Calculated properties

When one Zn adatom at the A step of Ir(111), the step with a square microfacet is calculated with transition-state theory on PBEsol with r²SCAN+rVV10's prefactor (remark: the same calculation in r2SCAN+rVV10 missed its lab check on barriers), the rate constant k(25 °C) per path for hops along the step's lower edge is 110 s⁻¹, the rate constant k(100 °C) per path for hops along the step's lower edge is 16000 s⁻¹, the rate constant k(250 °C) per path for hops along the step's lower edge is 4.4e+06 s⁻¹ and the rate constant k(400 °C) per path for hops along the step's lower edge is 1e+08 s⁻¹.
We ran transition-state theory on r²SCAN+rVV10 on one Mo adatom at the A step of Mg(0001), the step with a square microfacet (remark: this method missed its lab check on barriers; the adatom is metastable, as it's lower once it enters or rearranges the surface) and found that its rate constant k(25 °C) per path for hops along the step's lower edge is 1.8e+06 s⁻¹, its rate constant k(100 °C) per path for hops along the step's lower edge is 3e+07 s⁻¹, its rate constant k(250 °C) per path for hops along the step's lower edge is 7.8e+08 s⁻¹ and its rate constant k(400 °C) per path for hops along the step's lower edge is 4.7e+09 s⁻¹.